{"compound": "AgBP2S6", "system": "sheet", "method": "r2SCAN+rVV10", "conduction band minimum below the vacuum level [eV]": 4.39}
{"compound": "BiSbSeTe₂", "system": "isolated sheet, uniaxially strained by +3% along a shortest lattice vector", "method": "GGA-PBE", "conduction band minimum below the vacuum level [eV]": 4.59}
{"compound": "TiHf₄Se₁₀", "system": "isolated sheet, in-plane strain: +2%, biaxial", "method": "GGA-PBEsol", "conduction band minimum below the vacuum level [eV]": 5.32}
{"compound": "cobaltous bromide (CoBr₂)", "system": "isolated sheet", "method": "HSE", "conduction band minimum below the vacuum level [eV]": 3.89}